crystal & system & method & remark & Φ_(surface+adsorbate) [eV] \\
\hline
(0001) surface of ruthenium with every fcc hollow occupied by one hydrogen atom & intact adsorbed HfCp(NMe2)3, coverage = 0.99/nm2 & r2SCAN on r2SCAN+rVV10 geometries & at best metastable, as a reacted form is lower & 4.33 \\